First-principles data

Formula  System  Theory  Remark  Result
Ge migration along the Σ5 (310)[001] symmetric tilt grain boundary in fcc Cu  -  RPBE  the same calculation in r2SCAN missed its lab check  diffusion activation energy along [001], including any defect formation 0.70 eV; diffusion activation energy along [1-30], including any defect formation 1.04 eV; change in diffusion activation energy from bulk to boundary (direction of lowest activation energy) -0.82 eV; Q_gb,min − Q_bulk + E_seg -1.14 eV
W self-diffusion along the Σ9 (114)[1-10] symmetric tilt grain boundary in bcc W  -  DFT (r2SCAN)  this method missed its lab check  diffusion activation energy along [1-10], including any defect formation 2.60 eV; diffusion activation energy along [22-1], including any defect formation 3.31 eV; change in diffusion activation energy from bulk to boundary (direction of lowest activation energy) -2.89 eV
Co diffusion along the Σ = 5 symmetrical [001] tilt boundary on the (210) plane in body-centred cubic Nb  -  DFT (r2SCAN)  this method missed its lab check; may depend on the cell's width  diffusion activation energy along [1-20], including any defect formation 2.44 eV; change in diffusion activation energy from bulk to boundary (direction of lowest activation energy) -0.86 eV; Q_gb,min − Q_bulk + E_seg -1.46 eV
N diffusion in bulk hcp Ru  -  DFT (r2SCAN)  this method missed its lab check  diffusion activation energy Q, including any defect formation 1.01 eV
GB self-diffusion in fcc-Au along the Σ9(221)[1-10] STGB  -  RPBE  the same calculation in r2SCAN missed its lab check  diffusion activation energy along [1-10], including any defect formation 0.51 eV; diffusion activation energy along [11-4], including any defect formation 0.66 eV; change in diffusion activation energy from bulk to boundary (direction of lowest activation energy) -0.26 eV
Al self-diffusion along the symmetric Σ5 [001] tilt boundary with (210) boundary plane in fcc Al  -  DFT-PBEsol  the same calculation in r2SCAN missed its lab check  diffusion activation energy along [001], including any defect formation 0.51 eV; diffusion activation energy along [1-20], including any defect formation 0.70 eV
Cl migration in bulk Mo  -  RPBE  the same calculation in r2SCAN missed its lab check  diffusion activation energy Q, including any defect formation 2.99 eV
Rh self-diffusion along the Σ7 (321)[-111] symmetric tilt grain boundary in fcc Rh  -  DFT-PBEsol  the same calculation in r2SCAN missed its lab check  diffusion activation energy along [-111], including any defect formation 1.72 eV; diffusion activation energy along [1-45], including any defect formation 2.06 eV; change in diffusion activation energy from bulk to boundary (direction of lowest activation energy) -2.36 eV
diffusion of Ni along the Σ9 (221)[1-10] symmetric tilt grain boundary of fcc Ag  -  DFT (r2SCAN)  this method missed its lab check  diffusion activation energy along [1-10], including any defect formation 0.71 eV; diffusion activation energy along [11-4], including any defect formation 1.11 eV
Rh self-diffusion along the coincidence interface of Rh(111) with N-terminated TiN(111)  matched at 16:13 surface cells, rotated by 13.9°, TiN strained by -0.4% and -0.4%  RPBE  the same calculation in r2SCAN missed its lab check; an idealized interface  diffusion activation energy along [-101], including any defect formation 1.53 eV; diffusion activation energy along [1-21], including any defect formation 1.53 eV; change in diffusion activation energy from bulk to boundary (direction of lowest activation energy) -1.91 eV
Mn diffusion along the coincidence interface of Cu(111) with Si-terminated 3C-SiC(111)  matched at 13:9 surface cells, rotated by 13.9°, SiC strained by -1.4% and -1.4%  DFT-PBEsol  the same calculation in r2SCAN missed its lab check; an idealized interface  diffusion activation energy along [-101], including any defect formation 2.20 eV; diffusion activation energy along [1-21], including any defect formation 2.20 eV; change in diffusion activation energy from bulk to boundary (direction of lowest activation energy) 0.17 eV; Q_gb,min − Q_bulk + E_seg -0.18 eV
Ir self-diffusion along the coincidence interface of Ir(111) with N-terminated TiN(111)  matched at 16:13 surface cells, rotated by 13.9°, TiN strained by 0.8% and 0.8%  DFT-PBEsol  the same calculation in r2SCAN missed its lab check; an idealized interface  diffusion activation energy along [-101], including any defect formation 1.59 eV; diffusion activation energy along [1-21], including any defect formation 1.59 eV; change in diffusion activation energy from bulk to boundary (direction of lowest activation energy) -3.11 eV
Re diffusion in bulk fcc Ir  -  RPBE  the same calculation in r2SCAN missed its lab check; not relaxed in its magnetic state  diffusion activation energy Q, including any defect formation 4.78 eV